Within r²SCAN, an O atom (bonded to 1 In and 3 Zn; 2.99 Å from the defect) at interstitial H (charge +1; as a hydroxyl; nearest metals Zn at 2.3 Å, Zn at 2.3 Å, Zn at 2.6 Å, Zn at 2.6 Å and Zn at 2.7 Å) in amorphous In-Zn oxide (In:Zn = 1:5) (remark: not checked against measurements; a learned potential made the glass; without the cell's charged background, about 0.2 eV higher per unit of positive charge; with the core hole its sign may differ) is found to have an initial-state O 1s core-level binding energy shift relative to the O average in the defect-free film of 0.19 eV and an initial-state O 1s core-level shift (CLS) from the same atom's binding energy in the pristine structure of -0.06 eV.
Within r²SCAN, an O atom (bonded to 3 In and 1 Zn; 3.98 Å from the defect) at interstitial H (charge -1; as H on metal; nearest metals In at 1.9 Å, In at 2.0 Å, Zn at 2.9 Å, In at 3.1 Å and In at 3.1 Å) in amorphous InZnO_x (In/Zn = 2/1) (remark: such values missed their lab check; a learned potential made the glass; usually not the lowest form at this charge) is found to have a ¹⁷O quadrupolar coupling constant C_Q of -2.47 MHz and an electric field gradient asymmetry parameter of 0.82.
Zr/Ir(100) (single adatom) was studied in transition-state theory on r²SCAN+rVV10 (remark: this method missed its lab check on barriers; the prefactor is assumed, and may be tenfold off), where its surface exchange rate per path for the adatom at 25 °C equals 3.9e-17 s⁻¹, its surface exchange rate per path for the adatom at 100 °C equals 2.4e-11 s⁻¹, its surface exchange rate per path for the adatom at 250 °C equals 9.6e-05 s⁻¹ and its surface exchange rate per path for the adatom at 400 °C equals 0.44 s⁻¹.
Within rev-vdW-DF2, TiF4 adsorbed on Si-terminated C54-TiSi2(111) precovered with 10.3 Cl per nm² (1.36 nm² cell) (remark: the surface itself rearranges; the layer rearranges into a lower form than its reference; may include a further rebuilding of the surface) is found to have a longest titanium-fluorine bond length in the adsorbate of 1.77 Å.
Within HISS, near-interface O interstitial in HfO2/Ge(001) (0.5 Å into the Ge from interface 1, the upper (001) face of Ge against HfO2, bonded to 2 Ge at charge +2, bonded to 1 Ge + 1 Hf at charge -2, Fermi level at the VBM of Ge, against O2 molecules) (remark: one site in one model; the defect moves or rebonds away from this site; its depth differs with its charge; not checked against measurements) is found to have a formation energy, charge state -1 of -1.31 eV and a formation energy, charge state -2 of -0.83 eV.
free-standing wz-ZnO(0001) (bulk space group P6_3mc, thickness of 7 cation layers) (p(2×2), +P face capped with 2 OH⁻ and −P face with 2 H⁺, 1 Mg on Zn sites per 36 Å², dopants in the top cation layer of the +P face) was studied in r²SCAN+rVV10 (remark: not checked against measurements; sensitive to the arrangement of H; the k-mesh can miss a band edge), where its ionisation energy E_I on the P+ side equals 4.17 eV, its IE of the P⁻ face equals 4.71 eV, its EA (positive polar face) equals 2.89 eV, its E_vac − E_CBM at the negative polar face equals 3.42 eV and its calculated band gap E_g (counting any surface states) equals 1.29 eV.
Ta on Ge's site in diamond-cubic Ge (space group Fd-3m) (at the measured lattice, charge -1, spin 1, about Td symmetry) was studied in DD-PBE0 on HSE06 geometries, where its sum of Ge atomic spin populations equals 0.69 electrons and its sum of Ta atomic spin populations equals 1.31 electrons.
An O atom (neighbours Ga at 1.92 Å (which has 5 O), Ga at 1.95 Å (3 O), In at 2.19 Å (6 O), In at 2.28 Å (6 O); 3.08 Å from the defect) at an O vacancy with one H 3.2 Å away (charge -1; as H on metal; the missing O was bonded to 2 In, 1 Ga and 1 Zn; the metals nearest to the vacant site are Ga at 1.5 Å, In at 1.9 Å, In at 2.1 Å, Ga at 3.7 Å and In at 3.8 Å) in amorphous indium gallium zinc oxide with an atomic ratio of In:Ga:Zn = 4:1:1 was studied in r²SCAN (remark: not checked against measurements; a learned potential made the glass; it may ionize in a larger cell; metals trap two of the electrons, and in HSE06 such forms are almost never as stable as charge +1; includes a lasting rearrangement of the glass; without the cell's charged background, about 0.2 eV higher per unit of positive charge; with the core hole its sign may differ), where its initial-state O 1s core-level binding energy shift relative to the O average in the defect-free film equals 0.71 eV and its initial-state O 1s core-level shift (CLS) from the same atom's binding energy in the pristine structure equals 0.98 eV.
Within r²SCAN on HSE06 geometries, a chromium dopant on a magnesium site (Cr_Mg) in periclase (magnesia) (charge +1, spin 3/2, about Oh symmetry, nucleus: O with 1 Cr at 2.02 Å and 5 Mg at 2.12 to 2.21 Å, 2.02 Å from the atom with the most spin, mean of 6 alike) is found to have a ¹⁷O quadrupole coupling constant of -2.27 MHz and a ∫(ρ↑ − ρ↓) dV over the atom's Voronoi cell of 0.030 electrons.
A silicon vacancy defect next to an antimony dopant on a silicon site (Vac_Si–Sb_Si) in zinc-blende SiGe (alloy with ordered site occupancy, spin-only moment 0 μ_B at charge state +1, 1 μ_B at charge state 0) was studied in r²SCAN + one-dimensional multiphonon theory with HSE06 coupling (remark: the same atoms are lower as another defect; the spin is unsure; from an extrapolated curve; such values missed their lab check badly, and real capture can be far faster), where its σ_p (direct multiphonon, 300 K, q = 0) equals 2e-14 cm².
Within r²SCAN on r²SCAN+rVV10 geometries, intact adsorbed dicobalt hexacarbonyl tert-butylacetylene on bare monoclinic ZrO2(-111) (coverage 0.75 per nm²) (remark: at best metastable, as a reacted form is lower) is found to have an E_vac(with adsorbate) − E_vac(without adsorbate) of 0.08 eV.
The band of the rock of NH2 bonded to Si (2 modes per cell) at the reacting site before the step N-H* + SiMe3Cl → N-SiMe3* + HCl on β-Si3N4(0001) with 6.0 NH2 and 6.0 NH per nm² (1.5 nm² cell) was studied in rev-vdW-DF2 (remark: not checked against measurements), where its absolute IR intensity A per cell (E-field perpendicular to the surface) equals 2.8 km/mol.
Within LAK on r²SCAN geometries, 3C-SiC:Mn (F-43m, [Mn] = 1.5×10²¹ cm⁻³, 3.12% of Si sites) (neutral dopants in a periodic supercell, undoped r2SCAN lattice parameters, without SOC) (remark: not checked against measurements; one dopant per cell can't show mixed charge states) is found to have a free carriers per dopant in the host bands of 0.00.
Within HSE06, La on Hf's site in a stack of monoclinic HfO2(010) between TiN(001) electrodes with 7.5 more O per nm² (10.8 angstrom from the electrode's outer atomic plane at interface no. 2, inside monoclinic HfO2, bonding partners 7 O, 9.4×10¹³ per square centimetre) (remark: one site in one model; far spins add noise; a hybrid's energy for a metal is a doubtful reference; not checked against measurements) is found to have a formation energy at the electrode Fermi level, referenced to dhcp La and hcp Hf of 1.72 eV.
Within RPBE//rev-vdW-DF2, the decomposition of SiH3CH3* to SiH2CH3* + H* over silicon-terminated Mo3Si(110) with preadsorbed carbon (11.1 atoms/nm²) (supercell area of 1.35 nm²) (remark: the layer has a lower arrangement that the search missed; the surface itself rearranges; counts from the reactant's rearranged layer; may include a further rebuilding of the surface; any barrier to entering the layer is left out) is found to have a transition-state level on the energy profile, with the gas-phase reactant as zero of 0.79 eV.
Ni(C2H5)Cl(a) → NiCl(a) + C2H5(a) at the Al-terminated NiAl(100) surface was studied in harmonic transition-state theory on optB88-vdW//rev-vdW-DF2 (remark: the same calculation in rev-vdW-DF2 missed its lab check on barriers), where its log10(k_f/s⁻¹) at 200 °C equals 8.2, its log10(k_f/s⁻¹) at 300 °C equals 9.1, its log10(k_f/s⁻¹) at 400 °C equals 9.7 and its log10 of the reverse rate constant in s⁻¹ at 300 °C, per site at unit coverages equals 6.5.